Calculated properties

formula  space group  theory  static dielectric constant ε_0
As1 Bi1 S1 Te2  P3m1, no. 156  r2SCAN+D4  131.0
NaBiCr2O8  I-4m2  r²SCAN  35.5